First-principles data

crystal, symmetry, case, method, result
trigonal CaAl₂C₂, P3̄m1, -, r2SCAN, formation energy -0.40 eV per atom
CaCdZn2S4, Amm2, -0.75% uniaxial strain along [100], HSE06, calculated band gap 2.77 eV